Simulation summary

Within optB88-vdW//rev-vdW-DF2, CH3CH(O)CH2NCH2* ⟶ CH3CH(O)CH2NCH* + H* at the Ni-terminated (100) facet of δ-phase Ni2Si (lattice constants b < a < c) (remark: not checked against measurements) is found to have a Δ_rE for separately adsorbed species of 0.16 eV.
An O atom (bonded to 2 In, 1 Ga and 1 Zn; 3.19 Å from the defect) at an O vacancy holding one H (charge +1; as H on metal; the missing O was bonded to 3 In and 1 Ga; nearest metals In at 2.1 Å, In at 2.2 Å, Ga at 2.3 Å, In at 2.3 Å and Ga at 3.3 Å) in amorphous InGaZnO4 was studied in DFT (r2SCAN) (remark: not checked against measurements; a learned potential made the glass; without the cell's charged background, about 0.2 eV higher per unit of positive charge; with the core hole its sign may differ), where its initial-state ΔBE(O 1s) vs. the O mean in the defect-free film equals 0.75 eV and its ΔE_B(O 1s, initial state) with respect to the same site in the defect-free cell equals 0.07 eV.
gallium-doped wurtzite Al0.83Sc0.17N (8.33% of cation sites) (zero stress, one Al36Sc8Ga4N48 special quasirandom structure (SQS)) was studied in r2SCAN+rVV10, where its mean basal-plane Born effective charge of Al (⊥ c) equals 2.59 e, its Z*_33(Al), mean, with axis 3 along c equals 2.72 e, its mean basal-plane Born effective charge of Ga (⊥ c) equals 2.58 e, its Z*_33(Ga), mean, with axis 3 along c equals 2.75 e, its mean basal-plane Born effective charge of Sc (⊥ c) equals 2.98 e and its Z*_33(Sc), mean, with axis 3 along c equals 3.24 e.
Within ωB97M-V//ωB97X-D3(BJ), the gas-phase dissociative electron attachment e⁻ + HfCp(OH)3 → Hf(OH)3 + Cp⁻ (remark: not checked against measurements) is found to have a thermodynamic threshold energy at 0 K of 2.40 eV.
an Sc atom inserted into amorphous Si3N4 (in charge state +1, mean value across supercells) was studied in DD-PBE0 on r2SCAN geometries (remark: not checked against measurements; a learned potential made the glass; the guest binds to a flaw of the glass in some cells; a lower path may be missing), where its diffusion barrier for 10 Å of travel starting at the global-minimum site equals 4.72 eV.
Within r2SCAN + a Boltzmann size-effect model, Sc2RuIn (P4/mmm) ((110) top surface, current in that plane and perpendicular to [1-10], single crystal with fully diffuse surfaces) (remark: not checked against measurements; its bulk resistivity comes from a calculation that missed its lab check) is found to have a square-wire resistivity at 295 K and 5 nm linewidth of 20.5 uOhm cm, a square-wire resistivity at 295 K and 10 nm linewidth of 14.6 uOhm cm and a square-wire resistivity at 295 K and 20 nm linewidth of 11.7 uOhm cm.
the gas-phase reaction Hf(CH3O)3Cp + cyclo[OSiH2OSiH2] → Hf(OSiH2OSiH2OCH3)(CH3O)2Cp (second reactant: a molecular model of a siloxane ring of two Si; surface modeled: silica) was studied in ωB97X-D3(BJ), where its reaction entropy ΔS_r (298 K, 1 bar) equals -181.4 J/(mol K) and its zero-point vibrational energy contribution to the heat of reaction equals 8.5 kJ/mol.
Within r2SCAN+rVV10, a free-standing (111) film of 5 cation layers cut from polar orthorhombic (Pca21) HfO2 (polar axis c, with 1 × (F⁻ added on the positive face and H⁺ added on the negative face) per 45 Å² cell) (remark: not checked against measurements) is found to have a relaxation of the metal-layer spacing d_1,2 compared with the bulk crystal (first layer on the positive side of the polarization) of 0.1 %, a relaxation of the metal-layer spacing d_2,3 compared with the bulk crystal (first layer on the positive side of the polarization) of -0.1 %, a relaxation of the metal-layer spacing d_3,4 compared with the bulk crystal (first layer on the positive side of the polarization) of 0.1 % and a relaxation of the metal-layer spacing d_4,5 compared with the bulk crystal (first layer on the positive side of the polarization) of -0.4 %.
lanthanum-doped HfO2, monoclinic P21/c polymorph, 6.25% cation-site substitution, 1.56% of O sites vacant as compensation (in-plane lattice fixed to the polar phase's (111) plane at +2% biaxial strain, most stable orientation of this phase, one Hf30La2O63 special quasirandom structure) was studied in DFT (r2SCAN) (remark: not checked against measurements), where its average low-frequency dielectric constant at constant strain equals 19.5, its static relative permittivity perpendicular to the film plane, strain held fixed, long axis inclined about 55° and twofold axis about 55° to the normal, the normal within the obtuse monoclinic angle equals 20.1, its average high-frequency dielectric constant ε_∞ equals 4.66, its lowest principal static dielectric constant at constant strain equals 16.4, its median principal value of the static relative permittivity tensor, constant strain equals 20.3 and its largest principal low-frequency dielectric constant, clamped (fixed strain) equals 21.7.
Within DFT (LDA), cation-deficient wurtzite Zn0.67Mg0.33O with 4.17% of cation sites vacant to compensate In on 8.33% of cation sites (zero stress, one Zn26Mg16In4O48 special quasirandom structure (SQS)) (remark: not checked against measurements) is found to have a √(C_33^D/ρ) of 5.78 km/s.
the gas-phase dissociative electron attachment e⁻ + POCl2 → POCl + Cl⁻ was studied in r2SCAN-D4//ωB97X-D3(BJ) (remark: not checked against measurements), where its thermodynamic threshold energy at 0 K equals -1.60 eV.
An O atom (neighbours Zn at 1.95 Å (which has 3 O), Zn at 1.96 Å (4 O), In at 2.18 Å (4 O); 2.54 Å from the defect) at an O vacancy (charge +1; the missing O was bonded to 1 In and 2 Zn; nearest metals Zn at 1.5 Å, In at 2.0 Å, Zn at 2.6 Å, Zn at 3.3 Å and Zn at 3.4 Å) in a-In–Ga–Zn–O with cation ratio In:Ga:Zn = 2:1:3 was studied in HSE06 on r2SCAN geometries (remark: not checked against measurements; a learned potential made the glass; it may ionize in a larger cell; this form is never the stable one in HSE06), where its ¹⁷O isotropic hyperfine coupling constant equals -122 MHz, its ¹⁷O hyperfine coupling A_xx (smallest-magnitude principal value) equals -100 MHz, its intermediate-magnitude principal value of the ¹⁷O hyperfine tensor equals -101 MHz and its largest-magnitude principal value of the ¹⁷O hyperfine tensor equals -165 MHz.